Calculated properties

At the GGA-PBEsol level, neutral V_Al in tetragonal LiCd2AlSe4 (space group I-4, No. 82) (40-atom supercell) shows a total spin magnetic moment of the cell of 1 Bohr magnetons and a maximum local spin moment of 0.182 Bohr magnetons.

At the r2SCAN+rVV10 level, Ca substituting for W in Ba2WO5 (space group Pnma) (1 in 4) shows a total spin magnetic moment of the cell of 2 Bohr magnetons and a maximum local spin moment of 0.607 Bohr magnetons.